compound & space group & functional & remark & ΔH_mix relative to W₂MoGe₂Si₄ (Fmm2) and W₂NbGe₂Si₄ (Fmm2) [meV/atom] \\
\hline
W₄NbMoGe₄Si₈ & Amm2 & DFT (LDA) & doubtful: it includes the strain energy of another functional's geometry & 1.053 \\